{"compound": "At2 C1 Lu2", "space_group": "P-3m1", "system": "2D slab, 1-layer", "method": "r²SCAN+SOC", "density of states within about 0.2 eV of the Fermi level [states/eV per atom]": 0.139}
{"compound": "VMo11", "space_group": "Immm", "system": "(001) surface, 13.2 Å film", "method": "HSE06 hybrid DFT", "density of states within about 0.2 eV of the Fermi level [states/eV per atom]": 0.509}
{"compound": "Ge3 Hf1 Pd3 Sc2", "space_group": "Amm2", "method": "vdW-DF3-opt2", "density of states within about 0.2 eV of the Fermi level [states/eV per atom]": 0.633}
{"compound": "Mg6 Sn3 Sr2(10-10)", "space_group": "P-62m", "system": "7.5 Å thick film", "method": "vdW-DF2", "remark": "doubtful", "density of states within about 0.2 eV of the Fermi level [states/eV per atom]": 0.365}
{"compound": "Al2 Cu3 Ti1(10-10)", "space_group": "P6_3/mmc", "system": "7.1 Å thick film", "method": "DFT-LDA", "density of states within about 0.2 eV of the Fermi level [states/eV per atom]": 0.681}
{"compound": "Au1 In4 Rh1", "system": "(101)-oriented film, slab thickness ca. 7 Å, Miller indices {111} in the underlying cubic lattice, Ga substitution at the outermost In positions", "method": "HISS+SOC", "remark": "doubtful", "density of states within about 0.2 eV of the Fermi level [states/eV per atom]": 0.505}
{"compound": "Ag1 Ni1 O2(100)", "space_group": "C2/m", "system": "10.4 Å thick film", "method": "GGA-PBEsol", "density of states within about 0.2 eV of the Fermi level [states/eV per atom]": 0.513, "spin polarisation near the Fermi level [%]": 14.29, "largest spin moment on one atom [μB]": 0.533}
{"compound": "Al2 Si1 Zr1(100)", "space_group": "I4/mmm", "system": "9.6 Å thick film", "method": "GGA-PBEsol", "density of states within about 0.2 eV of the Fermi level [states/eV per atom]": 0.399}
{"compound": "Pb2 U1(100)", "space_group": "Cmmm", "system": "9.0 Å thick film", "method": "r2SCAN meta-GGA", "density of states within about 0.2 eV of the Fermi level [states/eV per atom]": 1.155, "spin polarisation near the Fermi level [%]": 19.39, "largest spin moment on one atom [μB]": 1.798}
{"compound": "Co1 Pt2 Zr1", "space_group": "I4/mmm", "method": "r²SCAN-L", "density of states within about 0.2 eV of the Fermi level [states/eV per atom]": 0.484, "mean Fermi velocity [10⁵ m/s]": 4.014, "spin polarisation near the Fermi level [%]": -23.63, "largest spin moment on one atom [μB]": 1.645}
{"compound": "Nb1 Sn2(100)", "space_group": "I4/mmm", "system": "5.4 Å thick film", "method": "r2SCAN meta-GGA", "density of states within about 0.2 eV of the Fermi level [states/eV per atom]": 0.641}
{"compound": "RuIrCu", "system": "(101) film, about 10 Å thick, with Ag for the outermost Cu", "method": "v2-sregTM", "density of states within about 0.2 eV of the Fermi level [states/eV per atom]": 0.961}